Within G0W0 from r2SCAN, CaYFeO<sub>4</sub> in Cmc2<sub>1</sub> (gap: G0W0, wavelength: 193, thickness: 500) (remark: by VASP) is found to have a calculated E<sub>g</sub> (G0W0, target gap for shifting the spectrum) of 2.74 eV.
Within G0W0 from r2SCAN, Dy2S3 in Pnma (gap: G0W0, wavelength: 589, thickness: 500) (remark: 4f levels left out) is found to have a calculated E<sub>g</sub> (G0W0, target gap for shifting the spectrum) of 1.93 eV and a one-shot GW band gap of 1.93 eV. Experimentally, Dy2S3 (Pnma) has a band gap of 1.77 eV (orthorhombic).
LiGaAs4 in F222 was studied in G0W0 from r2SCAN, where its calculated E<sub>g</sub> (G0W0, target gap for shifting the spectrum) equals 1.91 eV and its one-shot GW band gap equals 1.91 eV.
cubic boron antimonide was studied in G0W0 from r2SCAN, where its calculated E<sub>g</sub> (G0W0, target gap for shifting the spectrum) equals 1.29 eV and its one-shot GW band gap equals 1.29 eV.
GaO (gallium(II) oxide) in Pbca (gap: G0W0, wavelength: 589, thickness: 500) was studied in G0W0 from r2SCAN, where its calculated E<sub>g</sub> (G0W0, target gap for shifting the spectrum) equals 3.81 eV.